Compound	Symmetry	System	lab value	Method	Remark	Result
intermetallic ZrTiAg	I4mm	-	-	GGA-PBEsol	without LO-TO splitting	maximum zone-center phonon frequency (no LO-TO splitting) 249 cm^-1
Pb4SSe2Te	R3m	at 3 GPa	-	HSE06	without LO-TO splitting	maximum zone-center phonon frequency (no LO-TO splitting) 213 cm^-1
Be₃CdS₃Se	R3m	lattice fixed to that of Be₃ZnS₃Se	-	r²SCAN	-	calculated VBM–CBM gap 1.30 eV
ordered CdS₀.₂₅Te₀.₇₅	Cm	-	-	HSE06	-	enthalpy of formation -0.62 eV/atom
PNO	Cc	-	-	r²SCAN	-	V/N 12.5 Å³/atom
K₂H₆GeO₆	R3̄	-	-	r²SCAN	-	V/N 9.7 Å³/atom
cesium potassium rubidium telluride CsKRb₂Te₂	P3̄m1	-	-	GGA-PBEsol	without LO-TO splitting	maximum zone-center phonon frequency (no LO-TO splitting) 109 cm^-1
CdMgZn₃STe₄	Cm	-	-	GGA-PBEsol	-	enthalpy of formation -0.53 eV/atom
Hg₂SnGeAs₄	I4̄2m	-	-	HSE12s	-	electronic density of states near the Fermi level (within about 0.2 eV) 0.035 states/eV per atom
GeSb₂Se₄	R3̄m	-2.25% uniaxial deformation along [0001], cell otherwise fixed	-	PBE0	-	calculated smallest valence-to-conduction band gap at the same k-point 0.743 eV
Si₃Ge₂Sn	I4̄m2	-	-	vdW-DF3-opt2	-	elastic modulus C33 116.5 GPa; elastic modulus C44 55.39 GPa; ν_VRH 0.228; theoretical Vickers hardness (H_v, empirical model) 7.012 GPa; polycrystalline longitudinal sound velocity 5.648 km/s; transverse wave speed c_T in a polycrystalline solid 3.351 km/s
intermetallic Nb₂PtAl₃	Cmmm	-	-	HSE06	without LO-TO splitting	maximum zone-center phonon frequency (no LO-TO splitting) 344 cm^-1
rocksalt SrO	-	(110) plane strained biaxially by -1.2%	unstrained SrO (Fm-3m): density 5.009 g/cm³ (298 K)	r²SCAN	-	density ρ 5.064 g cm⁻³; average distance from each atom to its closest neighbor 2.554 angstrom; shortest O–neighbor distance in the first coordination shell 2.554 angstrom; distance from O to its farthest first-shell neighbor 2.580 angstrom; strain along the (110) plane normal 0.786 %
B2 NiAl	-	shear strain of +4.5% between the [110] and [001] directions	-	GGA-PBEsol	without LO-TO splitting	maximum zone-center phonon frequency (no LO-TO splitting) 336 cm^-1
beryllium zinc telluride Be₃ZnTe₄	P4̄3m	-	-	OFR2	-	ZnTe–BeTe mixing energy (F4̄3m endmembers as reference) 14.48 meV per atom
B5N2SbPAs	Cm	-	-	HSE06	doubtful: the cell and its end members may not have kept one structure	B₅N₂P₂As–B₅N₂Sb₂As mixing energy (Cm endmembers as reference) 16.12 meV per atom